DFT results

Crystal & Space group & Functional & Real part of the dielectric function at 633 nm & Imaginary relative permittivity (2nk) at 633 nm \\
\hline
V₅CrMn₄ & P4/mmm, tetragonal & r²SCAN & 8.4 & 18 \\